## reaction Ni(CH3NC(CH2)NCH3)(Me-amd)* → Ni(Me-amd)* + CH3NC(CH2)NCH3* on Si-terminated NiSi2(111), Me-amd: N,N'-dimethylacetamidinate
r2SCAN+rVV10//rev-vdW-DF2 results
remark: the same calculation in rev-vdW-DF2 missed its lab check
activation barrier from the adsorbed reactant: 0.15 eV

## amorphous In-Ga-Zn-O (In:Ga:Zn = 1:3:6), Zn atom (bonded to 4 O; 3.69 Å from the defect) at an O vacancy (charge 0; the missing O was bonded to 1 Ga and 2 Zn; nearest metals Ga at 1.5 Å, Zn at 1.6 Å, Zn at 2.6 Å, Ga at 2.9 Å and Zn at 3.7 Å)
r²SCAN results
remark: such values missed their lab check; a learned potential made the glass; includes a lasting rearrangement of the glass
quadrupole coupling C_Q of ⁶⁷Zn: 27.4 MHz
field-gradient asymmetry η: 0.17

## gas-phase reaction InMe2(OiPr) → InHMe2 + Me2CO
transition-state theory on ωB97M-V//PBE0-D3(BJ) results
remark: not checked against measurements
log10 of the high-pressure rate constant in s⁻¹ (200 °C): 1.7
log10 of the high-pressure rate constant in s⁻¹ (300 °C): 3.7
log10 of the high-pressure rate constant in s⁻¹ (400 °C): 5.1

## initially bare Cu(110), after adsorbing 11.2 H per nm², removal of one surface atom as CuH(g), 0.72 nm² cell
r2SCAN+rVV10 results
remark: not checked against measurements; an upper bound
removal energy (at the easiest site found, with any ligands taken from the surface): 4.13 eV

## breakdown of RhCl(PF3)2* into RhCl(PF3)* and PF3* on an Rh(111) surface carrying a preadsorbed H layer of 5.1 atoms per nm², 1.57 nm² cell
harmonic transition-state theory on rev-vdW-DF2 results
remark: this method missed its lab check on clean surfaces' barriers; may be too fast, as any rise to the separated fragments isn't counted
log10 of the reaction probability per collision from the gas (300 °C, if the layer doesn't block it): 0.0

## Ru2Si in No. 62, substitutional C (C_Si) in the off-centre configuration
PBEsol + defect scattering theory results
remark: not checked against measurements
residual resistivity in the dilute limit (averaged over directions): 20.0 μΩ cm per at.%

## 4H-silicon carbide, pair made of antisite C on the Si sublattice and a B dopant on a Si site, 4H polytype, charge +1, C1 symmetry, local vibrational mode: the highest of 5 found about its light atoms, mainly a stretch of C-C
r²SCAN results
remark: the structure may be metastable in r2SCAN; the structure changed as it relaxed; further local modes may be missing
isotope shift of the harmonic wavenumber (¹³C in place of ¹²C at the defect's C): -20.7 cm-1
isotope shift of the harmonic wavenumber (¹³C in place of ¹²C at a C 1.50 Å from the defect's C): -15.6 cm-1

## amorphous SiO2 surface with an OH density of 4.1 nm⁻², reaction O-H* + RuO4 → O-RuO3(OH)* at a full inhibitor layer of acetic acid (bound by AcOH + OH* → C2H3O2* + H2O; 3.4 per nm²), 1.45 nm² cell, gas at 10 Pa
transition-state theory on optB88-vdW//r2SCAN+rVV10 results
remark: not checked against measurements; one patch of a glass that a learned potential made; the product can fall back, so it assumes a further step that takes 1 s; the slab has a lower form; with estimated vibrations
log10 of the net rate per site in s⁻¹, ignoring competing reactions (150 °C): -25.3
log10 of the net rate per site in s⁻¹, ignoring competing reactions (250 °C): -22.8
log10 of the net rate per site in s⁻¹, ignoring competing reactions (350 °C): -21.1